8-cation-layer free-standing (100) slab of NaCl-type GaN (Fm-3m), pristine surface | one-shot HSE06 on r²SCAN+rVV10 orbitals and geometries (remark: this method missed its lab check; the k-mesh can miss a band edge) | ionization energy (IE) from the bulk VBM to the mean vacuum level of the two faces 5.35 eV
transition state for diffusion of P into the Al-terminated γ-TiAl(110) surface, indices of the four-atom cell, 1.5 P atoms/nm², between its most stable site up to 2.15 Å deep and that 2.15 to 5 Å deep | rev-vdW-DF2 (remark: a whole plane shifted sideways, so it may depend on the slab's size) | P vibrational frequency (lower of two transverse modes, frozen lattice) 267 1/cm | higher frequency of the two P modes orthogonal to the reaction coordinate in a rigid host 526 1/cm
gaseous AlH(SiMe3), name: hydrido(trimethylsilyl)aluminium | ωB97M-V//ωB97X-D3(BJ) | cation energy change on optimisation from the neutral molecule's geometry -0.81 eV | negative-ion energy change on relaxing from the neutral's geometry -0.47 eV
2×1-reconstructed Si(001) with rebonded SB steps, otherwise H-terminated, reaction SiH3* + H* → SiH2* + H2(g) (elimination from an adsorbed fragment; the group's H leaves with the other site's H) at two neighbouring rebonded atoms at a step's foot (Si-SiH3 and Si-H), 4.73 nm² supercell | HSE06-D3(BJ)//r²SCAN+rVV10 (remark: not checked against measurements) | energy of reaction to the separated products 1.26 eV | surface reaction energy excluding product desorption 1.17 eV | energy required to desorb the gaseous product 0.08 eV
layer of adsorbed NH3 on silicon-terminated NiSi2 (111), supercell area of 1.15 nm² | harmonic free energies on RPBE//rev-vdW-DF2 (remark: not checked against measurements; rough, and ignores reactions) | coverage in equilibrium with 10 Pa of NH3 at 200 °C 0.0 per nm² | coverage in equilibrium with 10 Pa of NH3 at 300 °C 0.0 per nm² | coverage in equilibrium with 10 Pa of NH3 at 400 °C 0.0 per nm²
clean Ge(100)-p(2×2) with buckled dimers, C atom (bonded to 2 C and N) of intact adsorbed aniline, adsorbed at an areal density of 0.78/nm² | r²SCAN+rVV10 | bond length d(C-C) 1.39 Å | bonded C–N distance 1.44 Å | height relative to the topmost heavy atom of the surface before adsorption 1.6 Å
SO3²⁻ binding to [Al(H2O)6]³⁺ in water to give [Al(SO3)(H2O)5]⁺ with release of H2O, ligand, in any protonation state: sulfite | PBE0-D3(BJ)/SMD//B3LYP-D4 with 12 explicit outer waters (remark: the same calculation in ωB97M-V/SMD missed its lab check; the method's mean absolute error on like measurements is 2.2 log units) | decadic logarithm of the complexation constant at 25 °C 10.5
W(CO)6(ads) → W(CO)5(ads) + CO(ads) on Si-terminated t-WSi2(112) | RPBE//rev-vdW-DF2 (remark: the barrier may be far too high, as the path may not begin at the reactant's lowest pose) | TS energy vs. gas-phase reactant 1.33 eV
amorphous In-Ga-Zn-O (In:Ga:Zn = 2:1:2), Zn atom (bonded to 4 O; 3.79 Å from the defect) at an O vacancy (charge +2; the missing O was bonded to 2 In and 2 Zn; nearest metals Zn at 1.8 Å, In at 2.3 Å, Zn at 2.9 Å, In at 2.9 Å and Zn at 3.2 Å) | r2SCAN (remark: not checked against measurements; a learned potential made the glass; without the cell's charged background, about 0.2 eV higher per unit of positive charge; with the core hole its sign may differ) | initial-state ΔBE(Zn 1s) vs. the Zn mean in the defect-free film 0.04 eV | initial-state ΔBE(Zn 1s) vs. the same atom without the defect 0.08 eV
gaseous Hf(EtCp)(NMe2)⁻, doublet, anion of: (dimethylamido)(ethylcyclopentadienyl)hafnium | PBE0-D3(BJ)//ωB97X-D3(BJ) | relative electronic energy of the quartet state (doublet = 0) 0.23 eV
atomic Si adsorbed on Si-terminated Mo5Si3(110) | rev-vdW-DF2 | shortest Si(adsorbate)–Si(surface) bond length 2.43 Å | shortest Si–Mo bond length between adsorbate and surface 3.02 Å
α-cristobalite SiO2(101) with a single-silanol density of 4.9 nm⁻², reaction O-GaMe2* + O → O-GaMe(CH2)* + OH (hydrogen abstraction by a radical; following O-H* + GaMe3 → O-GaMe2* + CH4; the grafted Ga is bonded to one O and one OH of the surface), cell area 1.63 nm² | r²SCAN+rVV10 (remark: not checked against measurements) | E_act (adsorbed reactants → TS) 0.12 eV | TS energy relative to isolated reactants -0.29 eV | back-reaction barrier from the surface-bound products 0.24 eV | overall energy barrier including desorption (largest rise from any state to a subsequent one) 0.33 eV